When LiTlCl4 (space group I-4) is calculated with r2SCAN+rVV10, the volume is 27 Å³/atom.
We ran r2SCAN+rVV10 on K2TlAs5S9 (space group P1) and found that its volume is 27 Å³/atom.